Simulation summary

SrAgAuSiTe3Se (#1) / PET-OMat-S (machine-learned potential) / bulk modulus B: 19 GPa
In2AlPAs2 (#119) / PET-OMAD-S (machine-learned potential) / bulk modulus B: 62 GPa
BaSr2Cu (#166) / SevenNet-l3i5 (machine-learned potential) / bulk modulus B: 19 GPa
Cd3Zn3S4Se2 (#8) / PBEsol / bulk modulus B: 64 GPa
Be2Si2As3P (#6) / r²SCAN / bulk modulus B: 83 GPa
Ga2SbS4 (#87) / MACE-MPA-0 (machine-learned potential) / bulk modulus B: 15 GPa
Ra2MgF6 (#139) / PBEsol / bulk modulus B: 63 GPa
MgHg2Zn2Te5 (#44) / PBEsol / bulk modulus B: 44 GPa
NiAuBi3 (#11) / MACE-MPA-0 (machine-learned potential) / bulk modulus B: 47 GPa
NaAgZnCdIn2S6 (#6) / PET-MAD-S 1.6 (machine-learned potential) / bulk modulus B: 51 GPa
Y2O2BrI (#99) / LDA / bulk modulus B: 40 GPa
Ta2WO6 (#136) / PET-OMat-S (machine-learned potential) (remark: doubtful: it relaxed to a cell whose proportions differ from the given one's by over 8%) / bulk modulus B: 208 GPa
Mg3PdAu5Zn3 (#44) / r²SCAN / bulk modulus B: 114 GPa
MnPd5 (C2/m) / r²SCAN (remark: not the ground state) / bulk modulus B: 169 GPa
WTiC2 (#157) / MACE-MPA-0 (machine-learned potential) / bulk modulus B: 270 GPa
Co2PtNi9 (#164) / EAM (force field) / bulk modulus B: 191 GPa